Computed values

formula & symmetry & system & theory & density of states within about 0.4 eV of the Fermi level [states/eV per atom] \\
\hline
beta′-Mg9Si5 & - & Li_Mg defect (4-fold site), 1 in 18 & DFT (r2SCAN) & 0.205 \\
W2AlInO8 & Pmmm & - & DFT (PBEsol) & 0.261 \\